DFT-HSE06 gives Ga2Al3P5 in Imm2 a calculated band gap of 2.27 eV.